First-principles data

(Ca, Nb)-codoped t-ZrO2 (P42/nmc) with dopants on 6.25% and 12.5% of cation sites, respectively, fully relaxed, single Zr26Nb4Ca2O64 SQS / r²SCAN+rVV10 / crystal volume per cation-sublattice site 33.88 Å3
α-Al2O3, bismuth-on-aluminum substitution, charge -1, spin 1/2, about C3 symmetry, nucleus: Bi with 3 O at 2.14 Å, part of the defect and with the most spin / DD-PBE0 on HSE06 geometries / spin density integrated over the atom's Voronoi cell 0.496 electrons
α-quartz SiO2 (P3221), C on Si's site next to interstitial K, in its lowest form at each charge / r2SCAN (remark: not checked against measurements) / (+/0) thermodynamic transition level above the valence band edge 4.33 eV
rutile GeO2 (P42/mnm), Cu on Ge's site, net spin 4 μB at charge +1 and 3 μB at charge 0 / HSE06 (remark: such energies were too low in their lab check) / photon energy of vertical emission on electron capture at charge +1, if radiative 2.60 eV / vertical photoionisation energy for hole release from charge state +1 1.17 eV
monoclinic HfO2 (P2_1/c), defect pair of a calcium-on-hafnium substitution and a nitrogen-on-oxygen substitution, charge -2, spin 1/2, on the O site with 4 Hf at a mean 2.20 Å, about C1 symmetry, nucleus: O with 2 Hf at 1.96 to 2.04 Å and 1 Ca at 2.21 Å, 2.69 Å from the atom with the most spin / PBEsol on HSE06 geometries / ¹⁷O hyperfine coupling (Axx + Ayy + Azz)/3 -9.12 MHz / ¹⁷O dipolar hyperfine coupling T (A∥ = a_iso + 2T) -6.07 MHz / ¹⁷O NQCC -0.98 MHz / spin density integrated over the atom's Voronoi cell 0.037 electrons
Mg1 O1, defect pair of a lithium-on-magnesium substitution and a lithium-on-magnesium substitution, charge 0, spin 1, about D2h symmetry, nucleus: Li with 4 O at 1.99 to 2.12 Å, part of the defect, 2.38 Å from the atom with the most spin, mean of 2 alike / PBEsol on HSE06 geometries (remark: HSE06, which gave the structure, may spread the hole too far; not a gapped ground state in this method) / ⁷Li isotropic hyperfine coupling constant -1.42 MHz / lithium-7 axial hyperfine parameter (A∥ − a_iso)/2 -0.38 MHz / CQ(⁷Li) -0.03 MHz / spin density integrated over the atom's Voronoi cell -0.001 electrons
Hf1 N1 (Fm-3m), gallium diffusion via vacancies, Hf sublattice, paired with V_Hf, rich limits at the elemental references or the onset of spontaneous vacancy formation, other compounds not considered / RPBE on r²SCAN geometries (remark: the same calculation in r2SCAN missed its lab check; diffusion in real samples may be far faster) / Q with thermal equilibrium vacancies (Hf-rich limit) 3.62 eV / Q with thermal equilibrium vacancies (N-rich limit) 2.85 eV
Zr–N hydrolysis step in wet etching of surface-oxidized zirconium nitride by aqueous acid (H3O⁺ on the ZrF3-NHZr(OH)3 cluster), microsolvated by 3 additional H2O, c(etchant) = 1 mol/L, bond hydrolysis / PBE0-D3(BJ)/SMD//B3LYP-D4 (remark: this method missed its lab check; the change with temperature is unreliable; the metal has fewer neighbors than in many solids, so may react far more easily than its film; the metal may hold too few waters; ωB97M-V's barriers on metals are below measured ones; forms with a further bridge, which can be much lower, were left out) / lg(k/s⁻¹) per bond from Eyring theory at 80 °C and c(etchant) = 1 mol/L 4.0 / lg(k/s⁻¹) per bond from Eyring theory at 160 °C and c(etchant) = 1 mol/L 5.7
Mo1 P1 (P-6m2), gallium at an interstitial site / r2SCAN (remark: not checked against measurements) / solution energy of Ga relative to bulk Ga 5.43 eV
gas-phase dissociative electron attachment e⁻ + SbMe2(tBu) → SbMe2 + tBu⁻ / CCSD(T)//ωB97X-D3(BJ) (remark: not checked against measurements) / thermochemical onset at 0 K 2.23 eV
clean InAs(001)-(2×4)β2, reaction AsH3(g) → AsH2* + H* (dissociative adsorption; AsH2 goes to the In atom and H to the As atom) at a threefold atom at the trench's edge and the dimer atom that it bears (bare In and bare As), in-plane supercell area 2.96 nm² / transition-state theory on RPBE//r²SCAN+rVV10 (remark: r2SCAN+rVV10 missed its lab check on barriers) / decadic logarithm of the rate per available site in 1/s, from the gas phase over the barrier, at 1 Torr and 400 °C -4.5 / decadic logarithm of the rate per available site in 1/s, from the gas phase over the barrier, at 1 Torr and 550 °C -3.2 / decadic logarithm of the rate per available site in 1/s, from the gas phase over the barrier, at 1 Torr and 700 °C -2.2
Ti (P6_3/mmc), iridium diffusion via vacancies, occupying the Ti lattice site, associated with a missing Ti atom / RPBE on r²SCAN geometries (remark: not checked against measurements) / solute–vacancy binding energy (positive = attractive) 0.28 eV
gas-phase dissociative ionization e⁻ + GaH(NMe2)2 → GaH(NMe2) + NMe2⁺ (rearranged) + 2 e⁻ / r²SCAN-D4//ωB97X-D3(BJ) (remark: not checked against measurements) / thermochemical onset at 0 K 8.91 eV
Sb-substituted cubic SrTiO3 (Pm-3m) ([Sb] = 2.1×10²¹ cm⁻³, 12.5% of Ti sites), periodic charge-neutral doping, pristine r2SCAN lattice constants, SOC not included / HSE06 on r²SCAN geometries (remark: not checked against measurements; forms that distort the whole host were lower) / Fermi energy referenced to the CBM (RBA, dopant-free host, same electron density) 0.242 eV / Fermi-level density of states N(EF) for the same number of electrons in rigid host bands 1.5e+22 per eV per cm³
clean GaSb (110) facet, reaction AsH2C(CH3)3(g) → AsHC(CH3)3* + H* (dissociative adsorption; AsHC(CH3)3 goes to the Ga atom and H to the Sb atom) at two bonded surface atoms (bare Ga and bare Sb), in-plane supercell area 1.58 nm² / r²SCAN+rVV10 / ZPE shift of the forward reaction barrier, from the adsorbed state -0.11 eV / ΔZPE of the transition state relative to the separated reactants -0.09 eV / zero-point energy correction to the adsorption energy before reaction 0.02 eV / difference in zero-point energy between the product and the separated reactants (product minus reactants) -0.03 eV
free-standing 2H-phase WSe2 monolayer with one Se atom replaced by NH3 / r²SCAN+rVV10 (remark: the same atoms are lower as another defect; such values missed their lab check) / (+/0) thermodynamic transition level above the valence band edge 0.37 eV / (+/0) thermodynamic transition level below the conduction band edge 1.33 eV / (+1/0) charge transition level relative to the vacuum level -4.97 eV / (0/-) thermodynamic transition level above the valence band edge 1.70 eV / (0/-) thermodynamic transition level below the conduction band edge 0.00 eV / (0/-1) charge transition level relative to the vacuum level -3.65 eV
GaAlAs2 (P-4m2) with Se on 3.12% of the As sites (6.8×10²⁰ cm⁻³), ordered alloy, periodic array of neutral dopants, at the undoped r2SCAN lattice, no spin-orbit coupling / HSE06 on r²SCAN geometries (remark: not checked against measurements) / impurity scattering potential for electrons (rms matrix element times cell volume) at q = 1.11 Å⁻¹ and 0.00 eV from the conduction band edge 78 eV Å³
reaction 1/3 [CuCl]3(g) + 1/2 CH3CH(CH3)OH(g) → Cu(s) + 1/2 CH3C(CH3)O(g) + HCl(g) / CCSD(T) with measured sublimation enthalpies / ΔH_rxn(298 K) 0.41 eV
gaseous TaCl4(OSiMe3), name: tetrachloro(trimethylsiloxo)tantalum / G0W0@ωB97X-D3(BJ)//ωB97X-D3(BJ) (remark: not checked against measurements) / binding energy of the occupied level numbered 7 from the HOMO, degenerate sets counted once 12.6 eV / binding energy of the occupied level numbered 8 from the HOMO, degenerate sets counted once 12.9 eV / binding energy of the occupied level numbered 9 from the HOMO, degenerate sets counted once 13.1 eV / binding energy of the occupied level numbered 10 from the HOMO, degenerate sets counted once 13.6 eV / binding energy of the occupied level numbered 11 from the HOMO, degenerate sets counted once 14.0 eV / binding energy of the occupied level numbered 12 from the HOMO, degenerate sets counted once 14.1 eV
reaction Ru(CH3C(CH)CHC(CH2)CH3)* → Ru* + CH3C(CH)CHC(CH2)CH3* on Ru(10-15) precovered with 13.3 O per nm², slab cell with a surface area of 1.35 nm² / rev-vdW-DF2 (remark: this method missed its lab check on clean surfaces' barriers; the layer rearranges into a higher form than its reference, and a lower one may exist; the search may have missed a lower arrangement of the layer; the clean surface was searched harder than the layer; it binds differently on the clean surface) / ΔEa,app (covered − clean), with gas-phase reference states 6.57 eV
Hf1 O4 Zr1 (Pc), defect pair of a vacant oxygen site and a vacant zirconium site, O site, CN = 2 Hf + 2 Zr, ⟨d⟩ = 2.19 Å, M = 0 μB (q = +2) and 1 μB (q = +1), metastable geometry for q = +1 / r2SCAN (remark: a lower electronic state was found; from an extrapolated curve; such values missed their lab check) / Franck–Condon relaxation energy in charge state +1 after a vertical transition from charge state +2 3.91 eV
amorphous gallium-zinc oxide (1:1 Ga:Zn), Ga atom (bonded to 4 O; 4.00 Å from the defect) at an O vacancy with one H 2.4 Å away (charge -1; as H on metal; the missing O was bonded to 1 Ga and 2 Zn; the metals nearest to the vacant site are Ga at 1.4 Å, Zn at 1.6 Å, Zn at 1.7 Å, Ga at 3.3 Å and Ga at 3.4 Å) / LAK on r²SCAN geometries (remark: such values missed their lab check; a learned potential made the glass; metals trap two of the electrons) / ⁷¹Ga quadrupolar coupling constant C_Q -13.0 MHz
W (Im-3m), random substitution of tungsten by magnesium, N_defects/N_sites = 6.0/100 / PBEsol / d_min(Mg–Mg) 2.70 angstrom / shortest Mg–W distance 2.73 angstrom / d_min(W–W) 2.61 angstrom
a-In–Ga–Zn–O with cation ratio In:Ga:Zn = 1:3:6, O atom (bonded to 1 In and 3 Zn; 2.94 Å from the defect) at interstitial H (charge -1; as H on metal; nearest metals In at 1.8 Å, Zn at 1.9 Å, Zn at 2.5 Å, Zn at 3.0 Å and Zn at 3.0 Å) / r2SCAN (remark: such values missed their lab check; a learned potential made the glass; usually not the lowest form at this charge) / nuclear quadrupole coupling constant C_Q of ¹⁷O 1.98 MHz / electric field gradient asymmetry parameter 0.85